DFT results

compound, space group, functional, energy of mixing from Sc6WO12 and Y6WO12 in the R-3 structure [meV/atom]
Y5ScWO12, P1, r2SCAN+rVV10, 5.779